oxygen vacancy with 2 incorporated hydrogen atoms near the interface of monoclinic HfO2(001) on amorphous SiO2, 6.2 Å into the amorphous SiO2 from interface 1
functional: HSE06
remark: one site in one model; includes a wider rearrangement of the stack; the passivant doesn't stay bonded at the defect; an unsure charge correction; not checked against measurements
binding energy (positive if bound) relative to 2 free H atoms (Fermi level at the VBM of monoclinic HfO2): 9.85 eV
binding energy (positive if bound) relative to 2 free H atoms (Fermi level at mid-gap of monoclinic HfO2): 4.17 eV